LiZnAl3P4 (P-43m, #215) was studied in r2SCANh, where its calculated energy band gap equals 2.30 eV.
Within HSE, Tl4BaTe3 (I4/mcm, #140) is found to have a calculated energy band gap of 0.72 eV.
GeMo2Si3N8 (P3m1) was studied in DD-r2SCANH with spin-orbit coupling, where its calculated energy band gap equals 1.92 eV.
Within HSE, Sr3YbLu8O16 (Pm, #6) is found to have a calculated energy band gap of 2.32 eV.
Within r2SCAN+U, Li4Ti3O7 (R3, #146) (without spin polarization) is found to have a calculated energy band gap of 0.00 eV.
Within HSE, osarsite (OsAsS) (P21/c) is found to have a calculated energy band gap of 1.40 eV. Measurements on OsAsS (P21/c) find an optical gap of 1.3 eV (298 K, approximate, diffuse reflectance).
Rh2GaBi (P63/mmc, #194) was studied in r²SCAN, where its calculated energy band gap equals 0.00 eV.
WO3 (tungsten(VI) oxide) (I4/mcm, #140) was studied in DD-r2SCANH with spin-orbit coupling, where its calculated energy band gap equals 1.79 eV. Experimentally, WO3 (P21/c) has a band gap of 2.7 eV (n-type).
K2Se3 (potassium triselenide) (Pnma, #62) was studied in DD-r2SCANH with spin-orbit coupling, where its calculated energy band gap equals 2.35 eV.
Within DD-RSH-CAM with spin-orbit coupling, Ba3Se2Cl2 (R-3m) is found to have a calculated energy band gap of 4.46 eV.
Ti6CSb2N (Fm-3m, #225) was studied in GGA-PBE, where its calculated energy band gap equals 0.00 eV.
CsBrF4 (cesium tetrafluorobromate) (I4/mcm, #140) was studied in HSE, where its calculated energy band gap equals 5.43 eV.
Within r2SCAN+rVV10, Ra2MgMoO6 (P63mc) is found to have a calculated energy band gap of 2.77 eV.
Rb2BaC4 (P-3m1, #164) was studied in HSE, where its calculated energy band gap equals 4.37 eV.
CrVF4 (P21/c) was studied in r2SCAN+U, where its calculated energy band gap equals 2.05 eV.
Within r2SCAN+U+rVV10, MnTiI4 (P-3m1) is found to have a calculated energy band gap of 1.88 eV.
Within DD-r2SCANH with spin-orbit coupling, Li2ZnSiO4 (lithium zinc silicate) (Pc, #7) is found to have a calculated energy band gap of 8.01 eV.
Within HSE, Cs2PdBr4F2 (I4/mmm) is found to have a calculated energy band gap of 1.21 eV.
ZnBe2N2 (P-4m2) was studied in HSE, where its calculated energy band gap equals 4.34 eV.
CuAlTe2 (Pna21) was studied in HSE, where its calculated energy band gap equals 2.16 eV. In the lab, CuAlTe2 (I-42d) shows a band gap of 2.06 eV.
Within HSE, Hg2WO4 (C2/c) is found to have a calculated energy band gap of 2.63 eV.
ScAgSn (F-43m, #216) was studied in HSE, where its calculated energy band gap equals 0.00 eV.
Within HSE, LiCrPO4 (Pnma, #62) is found to have a calculated energy band gap of 3.76 eV.
Within r2SCAN+rVV10, SnIF (Pnma, #62) is found to have a calculated energy band gap of 2.09 eV.
Within HSE, vacancy-ordered double perovskite rubidium hexachlorotitanate is found to have a calculated energy band gap of 3.46 eV.
CsBa2SnS4Cl (I4/mcm, #140) was studied in HSE, where its calculated energy band gap equals 3.37 eV. In experiments on CsBa2SnS4Cl (α, monoclinic), the band gap is 2.6 eV.
CsMg4P3 (Amm2) was studied in HSEsol, where its calculated energy band gap equals 2.28 eV.
Within r2SCAN+rVV10, Cs2WO4 (cesium tungstate) (C2, #5) is found to have a calculated energy band gap of 5.36 eV.
Within r²SCAN, ReCoSi (Ama2, #40) is found to have a calculated energy band gap of 0.00 eV.
NaFe4S4 (P2/m, #10) was studied in HSE, where its calculated energy band gap equals 0.80 eV.
Within r²SCAN, MoTc4N3 (P-6m2, #187) is found to have a calculated energy band gap of 0.00 eV.
Within GGA-PBE, TaBeBC (P4/nmm) is found to have a calculated energy band gap of 0.00 eV.